Computed values

When an O atom (neighbours Ga at 1.87 Å (which has 3 O), Ga at 1.95 Å (5 O), Ga at 1.95 Å (4 O); 1.91 Å from the defect) at an O vacancy with one H 3.0 Å away (charge 0; as H on metal; the missing O was bonded to 3 Ga; the metals nearest to the vacant site are Ga at 1.2 Å, Ga at 1.8 Å, Ga at 2.5 Å, Ga at 3.1 Å and Ga at 3.2 Å) in amorphous Ga$_2$O$_3$ is calculated with HSE06 on r2SCAN geometries (remark: not checked against measurements; a learned potential made the glass; this form is never the stable one in HSE06), the ¹⁷O Fermi contact term is -33.2 MHz, the ¹⁷O hyperfine coupling A$_{xx}$ (smallest-magnitude principal value) is -18.0 MHz, the intermediate-magnitude principal component of the oxygen-17 hyperfine interaction is -18.2 MHz and the ¹⁷O hyperfine coupling A$_{zz}$ (largest-magnitude principal value) is -63.5 MHz.

We ran r2SCAN meta-GGA on an O atom (neighbours Ga at 1.90 Å (which has 4 O), Zn at 1.99 Å (3 O), Zn at 2.02 Å (4 O), Zn at 2.12 Å (4 O); 3.71 Å from the defect) at an O vacancy holding one H (charge 0; as H on metal; the missing O was bonded to 2 Ga and 1 Zn; nearest metals Ga at 1.7 Å, Ga at 1.9 Å, Zn at 2.3 Å, Zn at 3.0 Å and Zn at 3.3 Å) in amorphous Ga-Zn oxide (Ga:Zn = 1:1) (remark: not checked against measurements; a learned potential made the glass; it may ionize in a larger cell; this form is never the stable one in HSE06) and found that its ¹⁷O Fermi contact term is -42.0 MHz, its ¹⁷O hyperfine coupling A$_{xx}$ (smallest-magnitude principal value) is -38.0 MHz, its intermediate-magnitude principal component of the oxygen-17 hyperfine interaction is -38.0 MHz and its ¹⁷O hyperfine coupling A$_{zz}$ (largest-magnitude principal value) is -49.8 MHz.

When an O atom (neighbours Ga at 1.85 Å (which has 4 O), Ga at 1.88 Å (3 O), Ga at 1.90 Å (5 O); 2.54 Å from the defect) at an O vacancy holding one H (charge 0; as H on metal; the missing O was bonded to 4 Ga; nearest metals Ga at 1.9 Å, Ga at 2.1 Å, Ga at 2.5 Å, Ga at 2.5 Å and Ga at 2.6 Å) in amorphous In-Ga oxide (In:Ga = 1:5) is calculated with r2SCAN meta-GGA (remark: not checked against measurements; a learned potential made the glass; it may ionize in a larger cell; this form is never the stable one in HSE06), the ¹⁷O Fermi contact term is -87.0 MHz, the ¹⁷O hyperfine coupling A$_{xx}$ (smallest-magnitude principal value) is -80.0 MHz, the intermediate-magnitude principal component of the oxygen-17 hyperfine interaction is -80.0 MHz and the ¹⁷O hyperfine coupling A$_{zz}$ (largest-magnitude principal value) is -102 MHz.

We ran LAK on r2SCAN geometries on an O atom (neighbours Ga at 1.91 Å (which has 4 O), Ga at 1.92 Å (3 O), In at 2.24 Å (6 O); H at 2.28 Å; 1.93 Å from the defect) at an O vacancy with one H 3.7 Å away (charge 0; as H on metal; the missing O was bonded to 3 Ga; the metals nearest to the vacant site are Ga at 1.7 Å, In at 2.2 Å, In at 2.3 Å, In at 3.0 Å and Ga at 3.4 Å) in amorphous In-Ga-O with In:Ga = 1:2 (remark: not checked against measurements; a learned potential made the glass; this form is never the stable one in HSE06) and found that its ¹⁷O Fermi contact term is -80.0 MHz, its ¹⁷O hyperfine coupling A$_{xx}$ (smallest-magnitude principal value) is -68.0 MHz, its intermediate-magnitude principal component of the oxygen-17 hyperfine interaction is -69.0 MHz and its ¹⁷O hyperfine coupling A$_{zz}$ (largest-magnitude principal value) is -104 MHz.

We ran r2SCAN meta-GGA on an O atom (neighbours Zn at 1.94 Å (which has 4 O), In at 2.05 Å (3 O), In at 2.14 Å (5 O); 4.84 Å from the defect) at an O vacancy holding one H (charge 0; as H on metal; the missing O was bonded to 2 In and 2 Zn; nearest metals Zn at 1.8 Å, Zn at 2.1 Å, In at 2.5 Å, In at 2.8 Å and In at 3.1 Å) in amorphous In-Zn oxide (In:Zn = 2:1) (remark: not checked against measurements; a learned potential made the glass; it may ionize in a larger cell; this form is never the stable one in HSE06) and found that its ¹⁷O Fermi contact term is -62.0 MHz, its ¹⁷O hyperfine coupling A$_{xx}$ (smallest-magnitude principal value) is -50.2 MHz, its intermediate-magnitude principal component of the oxygen-17 hyperfine interaction is -50.6 MHz and its ¹⁷O hyperfine coupling A$_{zz}$ (largest-magnitude principal value) is -85.2 MHz.

When an O atom (neighbours Ga at 1.87 Å (which has 4 O), Ga at 1.89 Å (4 O), Ga at 1.92 Å (3 O); 3.18 Å from the defect) at an O vacancy holding one H (charge 0; as H on metal; the missing O was bonded to 2 Ga and 1 Zn; nearest metals Ga at 1.8 Å, Ga at 2.0 Å, Zn at 2.4 Å, Ga at 3.6 Å and Ga at 3.6 Å) in amorphous Ga-Zn-O with Ga:Zn = 2:1 is calculated with LAK on r2SCAN geometries (remark: not checked against measurements; a learned potential made the glass; it may ionize in a larger cell; this form is never the stable one in HSE06), the ¹⁷O Fermi contact term is -94.0 MHz, the ¹⁷O hyperfine coupling A$_{xx}$ (smallest-magnitude principal value) is -86.0 MHz, the intermediate-magnitude principal component of the oxygen-17 hyperfine interaction is -87.0 MHz and the ¹⁷O hyperfine coupling A$_{zz}$ (largest-magnitude principal value) is -108 MHz.

When an O atom (neighbours Ga at 1.90 Å (which has 5 O), Ga at 1.94 Å (5 O), Ga at 2.07 Å (5 O), In at 2.17 Å (5 O); 2.34 Å from the defect) at an O vacancy with one H 2.9 Å away (charge 0; as H on metal; the missing O was bonded to 3 In and 1 Ga; the metals nearest to the vacant site are In at 1.8 Å, In at 2.2 Å, Ga at 2.2 Å, In at 3.4 Å and In at 3.6 Å) in amorphous InGaZnO$_4$ is calculated with r2SCAN meta-GGA (remark: not checked against measurements; a learned potential made the glass; it may ionize in a larger cell; this form is never the stable one in HSE06), the ¹⁷O Fermi contact term is -65.3 MHz, the ¹⁷O hyperfine coupling A$_{xx}$ (smallest-magnitude principal value) is -56.4 MHz, the intermediate-magnitude principal component of the oxygen-17 hyperfine interaction is -56.5 MHz and the ¹⁷O hyperfine coupling A$_{zz}$ (largest-magnitude principal value) is -82.9 MHz.